Crystal & System & Functional & QTAIM atomic charge of O in the ground state [e] & Change in O Bader charge relative to the perfect crystal [e] \\
\hline
alpha-quartz silica & Ge$_{\mathrm{Si}}$-Ga$_{\mathrm{Si}}$ complex, charge -1, atom: O with 1 Ge at 1.70 Å and 1 Ga at 1.83 Å, 1.7 Å from the defect & r2SCAN & -1.27 & 0.36 \\